Simulation summary

r2SCAN+SOC + Boltzmann transport run on Pt2W (#71) (remark: the same calculation in r2SCAN missed its lab check) finished: electrical resistivity due to phonon scattering at 373 K, current along a = 13.1 μΩ-cm, phonon-limited electrical resistivity along b at 373 K = 28.5 μΩ-cm, ρ_ph along the c axis at 373 K = 65.2 μΩ-cm, phonon-limited electrical resistivity at 373 K, averaged over directions = 23.6 μΩ-cm
r2SCAN + Boltzmann transport run on MoCo2B4 (Immm) (remark: this method missed its lab check) finished: electrical resistivity due to phonon scattering at 373 K, current along a = 14.8 μΩ-cm, phonon-limited electrical resistivity along b at 373 K = 12.3 μΩ-cm, ρ_ph along the c axis at 373 K = 20.3 μΩ-cm, phonon-limited electrical resistivity at 373 K, averaged over directions = 15.1 μΩ-cm
RPBE + Boltzmann transport run on In4NiCa (#63) (remark: the same calculation in r2SCAN missed its lab check) finished: electrical resistivity due to phonon scattering at 373 K, current along a = 16.2 μΩ-cm, phonon-limited electrical resistivity along b at 373 K = 28.6 μΩ-cm, ρ_ph along the c axis at 373 K = 23.1 μΩ-cm, phonon-limited electrical resistivity at 373 K, averaged over directions = 21.4 μΩ-cm
RPBE + Boltzmann transport run on Nb3B4 (#71) (remark: the same calculation in r2SCAN missed its lab check) finished: electrical resistivity due to phonon scattering at 373 K, current along a = 11.4 μΩ-cm, phonon-limited electrical resistivity along b at 373 K = 14.9 μΩ-cm, ρ_ph along the c axis at 373 K = 16.3 μΩ-cm, phonon-limited electrical resistivity at 373 K, averaged over directions = 13.9 μΩ-cm
r2SCAN+SOC + Boltzmann transport run on Nb5B6 (#65), axes labelled so that a is shorter than b (remark: the same calculation in r2SCAN missed its lab check) finished: electrical resistivity due to phonon scattering at 373 K, current along a = 15.3 μΩ-cm, phonon-limited electrical resistivity along b at 373 K = 17.0 μΩ-cm, ρ_ph along the c axis at 373 K = 19.3 μΩ-cm, phonon-limited electrical resistivity at 373 K, averaged over directions = 17.1 μΩ-cm
RPBE + Boltzmann transport run on C14 Os2Y (#194) (remark: the same calculation in r2SCAN missed its lab check; the phonons aren't converged; the lattice has imaginary phonons at 295 K in one or more functionals; the mean free path is too short for Boltzmann transport to be reliable) finished: electrical resistivity due to phonon scattering at 373 K, current along a = 139 μΩ-cm, ρ_ph along the c axis at 373 K = 74.6 μΩ-cm, phonon-limited electrical resistivity at 373 K, averaged over directions = 108 μΩ-cm